Relaxed structures from a DFT study of these cases:
- C on O's site with added H near the interface of amorphous SiO2 on β-Ga2O3(-201)
- C on O's site near the interface of amorphous SiO2 on β-Ga2O3(-201)

They can include metastable forms and reference structures, such as a clean host or a free molecule. Learned potentials proposed many of the starting structures, and made any amorphous part.

A periodic cell (CGa60O155Si33, charge +5, net moment 1 μB), relaxed in HSE06:
249
Lattice="10.5862 0 0 0.3246 10.5813 0 0 0 27.0751" pbc="T T T"
Ga 4.146 6.728 0.24
Ga 8.04 0.516 0.266
Ga 10.324 2.843 0.517
Ga 1.8 4.708 0.606
O 9.79 1.086 0.796
O 8.091 9.332 0.831
O 3.539 5.101 0.886
O 5.841 7.087 0.894
O 9.046 6.516 1.018
Ga 6.42 8.759 1.141
O 2.074 0.31 1.175
O 1.43 3.026 1.174
O 10.811 8.849 1.193
O 6.996 1.559 1.334
O 3.087 7.919 1.31
O 4.129 2.318 1.42
O 6.346 4.441 1.417
O 5.175 10.023 1.427
O 9.155 3.799 1.535
O 0.895 5.901 1.653
Ga 7.504 3.17 2.142
Ga 4.607 4.015 2.124
Ga 0.179 0.04 2.17
Ga 5.355 1.133 2.176
Ga 9.09 8.376 2.166
Ga 6.631 6.054 2.308
Ga 1.531 7.481 2.325
Ga 3.553 9.538 2.283
Ga 2.503 2.031 2.362
Ga 9.755 5.407 2.455
O 7.243 7.947 2.908
O 1.773 9.22 3.238
O 9.563 9.99 3.172
O 0.811 1.445 3.297
O 5.825 2.805 3.317
O 3.502 0.661 3.395
O 8.03 5.306 3.421
O 5.17 5.572 3.435
O 10.118 7.235 3.359
O 3.076 3.56 3.47
O 6.35 0.095 3.593
O 8.516 2.269 3.614
O 4.534 8.503 3.65
O 0.158 4.368 3.743
O 2.353 6.481 3.768
Ga 8.062 0.552 3.988
Ga 10.236 2.653 4.044
Ga 1.896 4.747 4.143
Ga 6.225 8.999 4.101
Ga 4.092 6.811 4.158
Ga 5.668 2.998 5.058
Ga 1.665 9.261 5.077
Ga 3.458 0.869 5.201
Ga 7.844 5.136 5.225
Ga 10.043 7.182 5.186
O 5.111 1.392 5.846
O 7.984 0.602 5.91
O 7.291 3.491 5.856
O 9.505 5.578 5.918
O 1.099 7.683 5.861
O 3.249 9.797 5.855
O 0.491 10.439 5.88
O 10.142 2.736 5.987
O 8.839 8.347 5.957
O 6.107 9.092 5.98
O 2.325 2.017 6.141
O 1.753 4.82 6.075
O 6.679 6.282 6.093
O 3.943 6.93 6.052
O 4.672 4.001 6.347
Ga 0.708 1.404 6.813
Ga 9.502 9.902 6.816
Ga 6.199 0.236 6.912
Ga 8.409 2.343 6.947
Ga 2.154 6.563 6.99
Ga 7.322 7.814 7.011
Ga 4.344 8.742 6.974
Ga 10.536 4.477 7.08
Ga 5.124 5.806 7.123
Ga 2.803 3.591 7.17
O 9.647 1.048 7.894
O 6.808 1.803 7.932
Ga 5.522 3.071 7.864
O 7.753 9.599 7.925
O 5.559 7.579 8.039
O 8.984 3.849 8.139
O 3.331 5.365 8.081
O 2.857 8.06 8.101
O 4.912 10.299 8.07
O 1.087 3.301 8.205
O 0.611 6.009 8.172
O 10.474 8.881 8.279
O 3.863 2.576 8.442
O 8.284 6.765 8.408
O 1.58 0.4 8.482
O 6.084 4.706 8.499
Ga 1.639 9.138 8.81
Ga 3.415 0.859 8.932
Ga 7.837 5.04 8.886
Ga 10.002 7.192 8.876
Ga 10.38 0.692 9.513
Ga 7.834 9.716 9.711
Ga 5.313 7.944 9.828
Ga 3.111 5.65 9.882
Ga 0.892 3.536 10.048
O 4.761 6.265 10.379
O 7.035 8.268 10.445
O 9.405 10.304 10.391
O 6.536 0.637 10.505
C 7.379 1.557 10.489
O 2.574 4.054 10.636
O 0.49 1.857 10.696
O 2.024 6.915 10.708
O 4.222 9.118 10.688
O 1.306 9.477 10.662
O 3.299 1.176 10.776
O 9.842 7.331 10.788
O 7.709 5.176 10.857
O 10.43 4.651 11.202
O 7.523 2.465 11.308
Ga 5.866 5.289 11.438
Ga 8.061 7.206 11.664
Ga 2.725 8.46 11.666
Ga 10.277 9.239 11.726
Ga 3.521 2.805 11.759
O 5.13 3.721 11.85
Ga 0.665 6.266 11.804
Ga 1.408 0.869 12.12
Ga 4.508 10.517 12.092
Ga 8.819 4.365 12.278
O 8.647 8.822 12.536
O 6.403 6.619 12.561
O 2.815 10.062 12.724
O 10.343 0.265 12.772
O 4.647 1.543 12.903
Ga 6.226 2.364 12.862
O 2.02 2.473 12.923
O 3.702 7.357 12.908
O 0.664 7.931 12.967
O 8.896 6.081 13.148
O 5.699 9.482 13.103
O 1.734 5.37 13.161
O 9.765 3.095 13.325
O 7.455 0.912 13.555
O 7.14 3.807 13.589
Ga 7.433 9.67 13.58
Ga 9.237 1.361 13.689
Ga 0.959 3.753 13.703
Ga 5.418 7.746 13.67
Ga 2.978 6.425 14.256
O 7.237 7.974 14.53
Si 8.317 6.741 14.593
Si 0.426 8.063 14.59
O 0.794 9.556 15.008
Si 6.968 4.082 15.215
O 9.629 7.496 15.175
O 1.486 7.003 15.281
O 4.538 7.338 15.291
O 0.595 4.31 15.402
O 7.744 5.488 15.455
O 9.276 0.711 15.588
O 5.383 4.217 15.595
O 7.517 2.701 15.856
O 2.974 5.299 15.904
Si 1.299 5.523 16.135
Si 0.15 0.01 16.211
O 1.149 1.25 16.373
O 3.169 2.891 16.417
Si 8.041 1.361 16.595
Si 4.076 4.197 16.571
Si 4.693 8.052 16.774
O 6.883 0.295 16.906
O 3.736 9.365 16.869
O 6.24 8.49 17.01
Si 2.132 2.095 17.389
O 0.649 5.93 17.482
O 0.348 9.666 17.484
O 8.935 1.718 17.851
O 4.189 7.087 17.965
Si 6.679 9.717 17.993
O 4.403 4.563 18.09
O 3.101 1.132 18.199
O 8.156 4.179 18.267
Si 3.726 10.15 18.322
O 1.317 3.057 18.388
O 6.417 6.117 18.831
O 5.291 10.052 18.795
Si 4.819 5.932 18.922
O 9.046 6.486 18.946
Si 8.489 2.776 19.008
Si 10.65 6.326 18.958
Si 0.858 9.302 19.009
O 7.9 9.402 18.989
O 2.44 9.598 19.142
Si 7.828 5.462 19.225
O 0.712 7.735 19.307
O 7.092 2.231 19.595
Si 0.67 3.507 19.842
O 0.556 5.121 19.885
O 10.371 10.146 19.87
O 9.772 2.871 19.964
Si 8.84 9.729 20.298
O 4.257 5.968 20.415
O 7.768 4.89 20.714
O 7.814 0.321 21.12
O 5.265 1.067 21.119
Si 6.797 1.557 21.057
O 1.546 3.042 21.075
O 9.05 8.472 21.282
O 3.197 10.383 21.705
Si 4.338 5.613 22.03
O 7.225 2.669 22.138
Si 7.194 4.286 22.115
Si 4.073 0.832 22.187
O 5.642 4.69 22.238
O 2.98 4.823 22.427
Si 2.313 3.355 22.471
O 0.857 8.8 22.481
O 3.485 2.274 22.564
Si 9.811 8.595 22.723
Si 2.111 9.8 22.816
O 4.518 6.913 22.969
O 8.188 4.863 23.226
O 1.132 0.564 23.398
O 9.23 9.937 23.431
O 4.743 0.248 23.532
O 9.365 7.268 23.531
O 1.288 3.142 23.732
O 3.059 9.178 23.961
Si 8.268 6.208 24.116
O 6.772 6.752 24.232
Si 0.775 1.753 24.392
Si 5.222 7.13 24.441
Si 4.385 9.868 24.619
O 9.777 1.596 24.677
Si 8.929 0.188 24.802
O 5.372 8.669 24.98
O 7.6 0.597 25.591
O 8.719 5.788 25.596
O 4.327 6.404 25.56
O 9.936 9.69 25.847
O 1.443 1.511 25.882
O 3.665 0.118 25.963
O 0.284 7.203 26.252
O 1.822 9.396 26.273
Si 2.191 0.241 26.588
O 0.169 4.597 26.647
Si 0.398 8.765 26.602
Si 9.836 6.017 26.697

A periodic cell (CGa60O155Si33, charge +4), relaxed in HSE06:
249
Lattice="10.5862 0 0 0.3246 10.5813 0 0 0 27.0751" pbc="T T T"
Ga 8.047 0.543 0.286
Ga 4.149 6.765 0.268
Ga 10.329 2.869 0.553
Ga 1.807 4.737 0.626
O 9.804 1.106 0.8
O 8.099 9.358 0.846
O 3.547 5.131 0.896
O 5.849 7.12 0.905
O 9.048 6.539 1.028
O 2.085 0.328 1.176
O 1.45 3.044 1.163
Ga 6.429 8.79 1.189
O 10.82 8.868 1.202
O 7.003 1.596 1.34
O 3.087 7.957 1.321
O 4.144 2.351 1.427
O 6.351 4.471 1.434
O 5.18 10.058 1.43
O 9.152 3.836 1.538
O 0.895 5.938 1.654
Ga 4.612 4.048 2.144
Ga 0.198 0.06 2.187
Ga 5.363 1.163 2.193
Ga 7.512 3.2 2.17
Ga 9.099 8.402 2.181
Ga 6.634 6.084 2.325
Ga 3.563 9.57 2.307
Ga 2.518 2.063 2.372
Ga 1.537 7.512 2.352
Ga 9.764 5.433 2.477
O 7.252 7.978 2.923
O 9.581 10.014 3.179
O 0.831 1.475 3.291
O 5.843 2.833 3.33
O 1.779 9.261 3.259
O 3.524 0.7 3.398
O 8.036 5.333 3.428
O 10.125 7.26 3.368
O 3.086 3.601 3.463
O 5.176 5.609 3.454
O 6.374 0.114 3.586
O 8.551 2.285 3.621
O 4.559 8.525 3.638
O 0.176 4.377 3.741
O 2.374 6.501 3.756
Ga 8.083 0.572 4.008
Ga 10.269 2.662 4.1
Ga 6.235 9.032 4.134
Ga 1.906 4.779 4.166
Ga 4.098 6.851 4.189
Ga 5.689 3.033 5.073
Ga 1.664 9.344 5.114
Ga 3.463 0.927 5.211
Ga 7.853 5.192 5.238
Ga 10.05 7.242 5.204
O 5.13 1.426 5.846
O 7.317 3.537 5.847
O 1.122 7.727 5.83
O 3.289 9.838 5.831
O 7.997 0.627 5.914
O 9.518 5.624 5.917
O 8.838 8.411 5.948
O 0.511 10.53 5.927
O 10.168 2.769 6.017
O 6.111 9.127 5.994
O 2.333 2.101 6.096
O 1.767 4.88 6.076
O 6.686 6.338 6.091
O 3.939 6.984 6.073
O 4.696 4.05 6.344
Ga 6.219 0.271 6.928
Ga 8.434 2.369 6.911
Ga 9.534 9.944 6.865
Ga 0.777 1.458 6.976
Ga 2.146 6.653 7.038
Ga 7.329 7.873 7.019
Ga 4.317 8.803 7.03
Ga 2.837 3.641 7.144
Ga 10.559 4.512 7.07
Ga 5.127 5.861 7.128
O 9.619 1.101 7.928
O 6.838 1.851 7.918
Ga 5.558 3.12 7.876
O 7.741 9.635 7.951
O 3.335 5.41 8.079
O 5.545 7.61 8.054
O 2.804 8.172 8.126
O 4.991 10.334 8.104
O 1.114 3.314 8.169
O 9.009 3.881 8.161
O 0.619 6.027 8.169
O 10.52 8.863 8.181
O 1.761 0.467 8.343
O 3.901 2.633 8.444
O 8.3 6.821 8.4
O 6.108 4.763 8.481
Ga 1.581 9.353 8.825
Ga 3.466 0.907 8.912
Ga 7.859 5.098 8.872
Ga 10.03 7.239 8.867
Ga 9.512 1.171 9.739
Ga 5.283 7.916 9.848
Ga 7.724 9.727 9.755
Ga 3.1 5.618 9.886
Ga 0.901 3.489 10.019
O 9.423 10.032 10.263
O 4.745 6.237 10.387
O 6.984 8.257 10.491
O 6.802 0.818 10.569
C 7.756 1.66 10.582
O 0.404 1.815 10.575
O 2.567 4.014 10.618
O 2.025 6.858 10.734
O 4.238 9.099 10.734
O 1.368 9.458 10.708
O 3.245 1.139 10.77
O 7.699 5.226 10.83
O 9.858 7.277 10.781
O 10.419 4.583 11.193
O 7.645 2.61 11.428
Ga 5.855 5.258 11.436
Ga 8.059 7.149 11.65
Ga 2.722 8.418 11.667
Ga 10.284 9.165 11.674
Ga 3.498 2.758 11.758
O 5.119 3.675 11.791
Ga 0.654 6.199 11.796
Ga 1.386 0.752 11.911
Ga 8.793 4.267 12.23
Ga 4.477 10.474 12.152
O 8.662 8.749 12.547
O 6.39 6.569 12.58
O 10.305 0.231 12.674
Ga 6.232 2.325 12.79
O 1.958 2.389 12.832
O 2.793 10.022 12.75
O 4.644 1.517 12.891
O 3.701 7.313 12.919
O 0.66 7.863 12.957
O 8.88 5.998 13.133
O 5.692 9.45 13.149
O 1.732 5.296 13.159
O 9.746 3.048 13.352
O 7.458 0.859 13.548
O 7.074 3.767 13.609
Ga 7.445 9.614 13.569
Ga 9.244 1.302 13.661
Ga 0.947 3.667 13.673
Ga 5.416 7.702 13.682
Ga 2.959 6.364 14.237
O 7.237 7.919 14.535
Si 8.305 6.67 14.569
Si 0.406 8.002 14.567
O 0.756 9.505 14.982
Si 6.941 4.035 15.219
O 9.622 7.416 15.161
O 1.476 6.953 15.271
O 4.534 7.289 15.303
O 0.609 4.237 15.388
O 7.73 5.435 15.46
O 9.27 0.668 15.585
O 5.368 4.185 15.64
O 7.498 2.662 15.876
O 2.96 5.261 15.916
Si 1.281 5.469 16.112
Si 0.464 10.54 16.19
O 1.144 1.193 16.367
O 3.158 2.848 16.43
Si 8.035 1.32 16.585
Si 4.054 4.163 16.59
Si 4.689 8.01 16.773
O 6.881 0.252 16.912
O 3.735 9.329 16.869
O 6.235 8.447 17.025
Si 2.115 2.046 17.384
O 0.616 5.876 17.457
O 0.351 9.616 17.468
O 8.925 1.672 17.851
O 4.18 7.058 17.977
Si 6.672 9.68 17.995
O 4.359 4.528 18.118
O 3.079 1.089 18.209
O 8.168 4.147 18.274
Si 3.72 10.109 18.32
O 1.294 3.005 18.385
O 6.403 6.063 18.827
O 5.285 10.021 18.798
Si 4.803 5.898 18.927
Si 10.631 6.285 18.931
O 9.029 6.464 18.94
Si 8.486 2.736 19
Si 0.856 9.253 18.992
O 7.888 9.368 19.002
O 2.438 9.545 19.142
Si 7.821 5.428 19.224
O 0.707 7.687 19.288
O 7.082 2.214 19.594
Si 0.654 3.469 19.833
O 0.529 5.082 19.866
O 10.373 10.101 19.856
O 9.761 2.823 19.97
Si 8.842 9.704 20.296
O 4.259 5.956 20.428
O 7.768 4.876 20.721
O 7.835 0.312 21.112
O 5.275 1.036 21.119
Si 6.803 1.538 21.056
O 1.537 3.029 21.071
O 9.046 8.459 21.297
O 3.199 10.363 21.702
Si 4.341 5.598 22.039
O 7.224 2.652 22.139
Si 7.196 4.27 22.122
Si 4.072 0.818 22.179
O 5.644 4.673 22.249
O 2.979 4.811 22.427
O 3.488 2.267 22.533
Si 2.311 3.343 22.461
O 0.852 8.791 22.495
Si 9.804 8.586 22.738
Si 2.111 9.789 22.819
O 4.518 6.895 22.981
O 8.189 4.847 23.236
O 1.138 0.56 23.387
O 9.221 9.927 23.445
O 4.734 0.256 23.535
O 9.357 7.257 23.54
O 1.294 3.131 23.726
O 3.063 9.172 23.963
Si 8.268 6.191 24.132
O 6.767 6.722 24.247
Si 0.783 1.744 24.392
Si 5.223 7.126 24.452
Si 4.389 9.864 24.62
O 9.785 1.591 24.666
Si 8.932 0.188 24.815
O 5.395 8.674 24.95
O 7.61 0.61 25.605
O 8.726 5.782 25.611
O 4.32 6.436 25.582
O 1.464 1.503 25.87
O 9.946 9.698 25.855
O 3.677 0.105 25.968
O 0.279 7.218 26.254
O 1.83 9.399 26.275
Si 2.203 0.24 26.596
Si 0.405 8.775 26.617
O 0.179 4.615 26.661
Si 9.84 6.03 26.717

A periodic cell (CGa60O155Si33, charge +3, net moment 1 μB), relaxed in HSE06:
249
Lattice="10.5862 0 0 0.3246 10.5813 0 0 0 27.0751" pbc="T T T"
Ga 7.994 0.576 0.313
Ga 4.103 6.791 0.272
Ga 10.255 2.893 0.597
Ga 1.755 4.747 0.658
O 9.761 1.12 0.817
O 3.499 5.148 0.868
O 5.806 7.148 0.906
O 8.045 9.385 0.857
O 8.997 6.559 1.033
O 1.396 3.038 1.148
O 2.048 0.325 1.2
Ga 6.377 8.817 1.24
O 10.778 8.879 1.229
O 6.941 1.613 1.375
O 3.038 7.971 1.35
O 4.093 2.366 1.458
O 6.28 4.475 1.458
O 5.132 10.08 1.489
O 9.068 3.858 1.557
O 0.839 5.949 1.688
Ga 0.143 0.072 2.217
Ga 7.434 3.217 2.231
Ga 4.545 4.068 2.186
Ga 9.039 8.425 2.202
Ga 5.306 1.191 2.263
Ga 6.56 6.099 2.331
Ga 2.459 2.078 2.386
Ga 1.481 7.532 2.375
Ga 3.51 9.589 2.353
Ga 9.687 5.453 2.5
O 7.191 7.999 2.941
O 9.523 10.027 3.204
O 0.771 1.494 3.302
O 1.706 9.281 3.295
O 3.457 0.716 3.423
O 5.77 2.853 3.404
O 2.983 3.647 3.426
O 7.955 5.344 3.435
O 5.081 5.652 3.425
O 10.038 7.274 3.392
O 6.326 0.113 3.617
O 8.502 2.283 3.633
O 10.684 4.387 3.749
O 4.5 8.54 3.669
O 2.292 6.537 3.791
Ga 8.025 0.582 4.052
Ga 10.211 2.671 4.131
Ga 1.823 4.811 4.178
Ga 4.022 6.87 4.22
Ga 6.174 9.039 4.176
Ga 3.38 0.912 5.243
Ga 5.586 3.045 5.182
Ga 9.948 7.264 5.233
Ga 1.56 9.362 5.158
Ga 7.764 5.197 5.25
O 5.047 1.396 5.85
O 7.256 3.54 5.843
O 7.92 0.635 5.948
O 9.429 5.634 5.922
O 1.011 7.749 5.875
O 3.199 9.826 5.85
O 10.085 2.777 6.033
O 8.753 8.419 6.025
O 6.026 9.126 6.029
O 0.417 10.541 6.005
O 2.228 2.099 6.068
O 1.667 4.897 6.078
O 6.586 6.365 6.059
O 3.842 7.008 6.093
O 4.487 4.155 6.186
Ga 8.342 2.391 6.931
Ga 9.419 9.982 6.942
Ga 6.108 0.279 6.957
Ga 0.691 1.496 7.033
Ga 2.828 3.64 7.055
Ga 10.485 4.517 7.067
Ga 5.032 5.791 7.063
Ga 2.063 6.649 7.057
Ga 7.205 7.872 7.059
Ga 4.216 8.786 7.073
O 6.789 1.818 7.946
O 9.519 1.15 8.008
O 7.629 9.641 8.004
O 1.058 3.307 8.141
O 3.251 5.403 8.095
O 5.435 7.573 8.087
O 2.678 8.179 8.133
O 4.873 10.319 8.11
O 8.925 3.895 8.158
O 0.518 6.046 8.15
O 10.352 8.94 8.315
O 1.683 0.478 8.372
O 3.803 2.588 8.376
O 6.04 4.746 8.368
O 8.173 6.792 8.42
Ga 5.544 3.009 8.456
Ga 9.905 7.239 8.805
Ga 1.477 9.372 8.827
Ga 7.751 5.068 8.896
Ga 3.38 0.89 8.96
Ga 9.338 1.438 9.831
Ga 7.529 9.832 9.8
Ga 3.095 5.551 9.909
Ga 5.223 7.802 9.903
Ga 0.908 3.45 9.983
O 6.077 0.718 10.345
O 5.806 2.903 10.437
O 4.777 6.07 10.433
O 6.921 8.257 10.488
O 9.1 10.385 10.489
O 0.392 1.803 10.593
O 2.587 3.912 10.605
O 2.012 6.803 10.736
O 9.755 7.318 10.712
O 1.27 9.466 10.704
O 3.186 1.142 10.842
O 4.169 8.998 10.786
C 6.283 1.828 10.946
O 7.533 5.072 10.875
O 10.336 4.607 10.982
Ga 7.969 7.153 11.623
Ga 10.177 9.233 11.6
Ga 5.714 5.15 11.731
Ga 0.512 6.227 11.676
Ga 2.62 8.362 11.745
Ga 1.373 0.7 11.866
Ga 3.393 2.799 11.987
Ga 8.813 4.264 12.073
Ga 4.44 10.445 12.144
O 8.641 8.701 12.522
O 6.369 6.595 12.636
O 10.328 0.172 12.699
O 4.281 4.385 12.695
O 0.69 7.874 12.829
O 2.771 9.987 12.76
O 4.59 1.568 12.931
Ga 6.368 1.939 12.921
O 1.85 2.3 12.935
O 1.466 5.151 12.97
O 8.912 5.973 13
O 3.644 7.25 12.978
O 5.686 9.448 13.194
O 9.626 3.009 13.28
O 6.962 3.645 13.416
Ga 3.132 5.641 13.596
Ga 7.456 9.457 13.649
O 7.519 0.693 13.688
Ga 9.293 1.226 13.679
Ga 0.798 3.581 13.699
Ga 5.312 7.696 13.741
Si 8.416 6.622 14.49
Si 0.573 7.919 14.468
O 7.35 7.854 14.587
O 1.65 6.87 15.045
O 9.772 7.309 15.046
O 0.869 9.42 14.959
Si 7.019 3.947 15.064
O 7.844 5.316 15.277
O 0.673 4.237 15.386
O 4.783 7.297 15.413
O 9.415 0.626 15.573
O 5.511 4.042 15.624
O 3.121 5.137 15.58
O 7.696 2.601 15.673
Si 1.474 5.507 15.934
Si 0.616 10.47 16.15
O 1.284 1.135 16.341
Si 8.169 1.311 16.528
O 3.249 2.831 16.456
Si 4.148 4.153 16.48
Si 4.864 8.08 16.792
O 6.98 0.304 16.897
O 3.938 9.433 16.855
O 6.411 8.498 17.109
Si 2.199 2.023 17.385
O 0.948 5.917 17.363
O 0.473 9.596 17.458
O 9.01 1.704 17.809
O 4.391 4.661 17.978
O 4.284 7.207 18.032
Si 6.807 9.758 18.031
O 8.16 4.121 18.198
O 3.151 1.109 18.274
Si 3.861 10.141 18.331
O 1.318 2.946 18.362
O 9.166 6.409 18.716
O 6.488 6.088 18.769
Si 0.198 6.271 18.774
O 5.423 10.108 18.836
Si 4.88 5.965 18.866
Si 8.515 2.74 18.956
Si 1 9.233 18.97
O 8.044 9.48 19.021
Si 7.918 5.449 19.114
O 2.585 9.504 19.119
O 0.786 7.672 19.252
O 7.126 2.19 19.567
Si 0.686 3.465 19.786
O 0.605 5.075 19.753
O 9.777 2.861 19.936
O 10.557 10.108 19.859
Si 9.014 9.775 20.303
O 4.335 5.959 20.371
O 7.892 4.949 20.639
O 8.063 0.416 21.12
Si 6.936 1.555 21.065
O 1.522 3.059 21.066
O 5.456 0.947 21.226
O 9.143 8.521 21.305
O 3.318 10.329 21.726
Si 7.303 4.347 22.039
Si 4.413 5.619 21.981
O 7.334 2.73 22.087
Si 4.163 0.824 22.195
O 5.747 4.733 22.173
O 3.575 2.3 22.355
Si 2.378 3.356 22.407
O 3.059 4.818 22.371
O 0.92 8.804 22.529
Si 9.868 8.637 22.764
Si 2.188 9.8 22.829
O 4.547 6.908 22.945
O 8.283 4.924 23.165
O 1.212 0.597 23.331
O 9.297 9.985 23.468
O 9.375 7.327 23.57
O 4.697 0.397 23.652
O 1.43 3.131 23.724
O 3.103 9.198 24.008
Si 8.294 6.23 24.118
O 6.771 6.69 24.225
Si 0.889 1.749 24.386
Si 5.244 7.157 24.42
O 9.893 1.611 24.695
Si 4.43 9.887 24.664
Si 8.992 0.238 24.846
O 5.492 8.715 24.847
O 7.664 0.7 25.607
O 8.719 5.803 25.599
O 4.31 6.541 25.57
O 1.591 1.474 25.838
O 9.932 9.711 25.887
O 4.053 10.579 26.08
O 0.257 7.226 26.284
O 1.813 9.391 26.295
Si 2.229 0.206 26.633
Si 0.385 8.783 26.648
O 10.713 4.629 26.691
Si 9.804 6.046 26.737
